Simulation summary

With HSE06 on r2SCAN geometries, we obtain for Ca interstitial at the 90° Shockley partial dislocation in cubic silicon [Fd-3m] (Burgers vector 1/6⟨112⟩, line along ⟨110⟩, glide plane (111), core structure: glide set, with the double-period reconstruction, one defect per 15.4 Å of line) (remark: the same calculation in r2SCAN missed its lab check) a binding energy to the dislocation (positive if they attract, charge +2) of 2.03 eV and a binding energy to the dislocation (positive if they attract, charge +1) of 2.07 eV.
Calculations on tin on the silicon sublattice at the Si-core Lomer dislocation in cubic silicon carbide [F-43m] (Burgers vector 1/2⟨110⟩, line along ⟨110⟩, glide plane (001), core structure: 5/7 ring, one defect per 12.3 Å of line) with r2SCAN (remark: this method missed its lab check in Si; the crystal between the cell's cores is strongly sheared) yield a binding energy to the dislocation (positive if they attract, Fermi level 0.34 eV above the valence band) of 1.45 eV and a binding energy to the dislocation (positive if they attract, Fermi level 1.66 eV above the valence band) of 1.45 eV.